Ru2PtNi (No. 47); optB86b-vdW; calculated band gap: 0.00 eV
C49 TiSi2 (Cmcm); r²SCAN+rVV10; calculated band gap: 0.00 eV [expt.: band gap = 0 eV (C49, metallic, no gap)]